Simulation summary

Calculations on ordered Al0.5Ga1.5O3 (space group R3, No. 146) (biaxially strained by -1% in the (0001) plane) with PET-OMAD-S (machine-learned potential) yield an average volume per atom of 9.3 Å³ per atom.